DFT results

- unmodified ruthenium (0001), ordered monolayer of the carboxylic acid C5H10O2 (R-COOH → RCOO* + ½ H2, R = butyl), grafting density 4.54 molecules/nm², 2 per simulation cell: BEEF-vdW on rev-vdW-DF2 geometries (remark: this kind of calculation missed its lab check; such changes were mostly too negative) work function change upon coating -1.41 eV